DFT results

ωB97X-D3(BJ) run on gaseous Zr(NCO)(NMe2)3⁺, doublet, cation of: tris(dimethylamido)(isocyanato)zirconium finished: shortest central atom–ligand distance d(Zr–N) = 1.988 Å, maximum Zr–N distance (central atom to ligand) = 2.233 Å, smallest ∠(N–Zr–N) = 96 °, largest nitrogen–zirconium–nitrogen bond angle = 118 °